DFT results

r2SCAN ΔSCF on r2SCAN+rVV10 geometries predicts that a surface Si atom (bonded to H and 2 Si, and to Cl of the adsorbate; level with the adsorbate-free surface's top heavy atom) beside reacted InCl3 (inserted into a surface Si-Si bond) on H/Si(100)-(2×1) (1 ML, one H per dimer atom) (coverage 0.85 per nm²) (remark: its lab check passed, but had no case like this; other products may be lower) has a Si 2p3/2 binding energy (referenced to the vacuum level of the adsorbate-free surface, calibrated to one measured line) of 105.16 eV, a Si 2p3/2 chemical shift referenced to the substrate's own Si 2p3/2 line of 1.32 eV, a Si 2p3/2 XPS shift due to initial-state effects, measured from the substrate's own peak of 0.90 eV and a final-state (screening) contribution to the Si 2p3/2 binding energy shift from the substrate line of 0.42 eV.
PBEsol ΔSCF on r2SCAN+rVV10 geometries gives a Si atom (in a molecule with no bond to the surface; bonded to 2 N and 2 C) of intact adsorbed SiMe2(NMe2)2 on α-cristobalite SiO2(101) with 4.9 single silanols per nm² (coverage 0.61 per nm²) (remark: its lab check passed, but had no case like this) a Si 2p3/2 binding energy (referenced to the vacuum level of the adsorbate-free surface, calibrated to one measured line) of 106.40 eV and a Si 2p3/2 chemical shift referenced to the substrate's own Si 2p3/2 line of -2.00 eV.